reaction Ru(EtCp)2* → Ru(cyclo[C(CHCH3)CHCHCHCH])(EtCp)* + H* on Ru(0001) precovered with 7.5 O per nm², lateral cell area: 1.59 nm² by optB88-vdW//rev-vdW-DF2 (remark: the same calculation in rev-vdW-DF2 missed its lab check on clean surfaces' barriers; the barrier may be too high, as the path starts above the reactants' lowest state; any barrier to entering the layer is left out) -> energy of the transition state relative to the gas-phase reactant -0.52 eV
the reaction N2H4* → 2 NH2* on Mo(110) precovered with 7.1 F per nm², 1.12 nm² cell by optB88-vdW//rev-vdW-DF2 (remark: the same calculation in rev-vdW-DF2 missed its lab check on clean surfaces' barriers; the layer rearranges into a higher form than its reference, and a lower one may exist; any barrier to entering the layer is left out) -> energy of the transition state relative to the gas-phase reactant -1.37 eV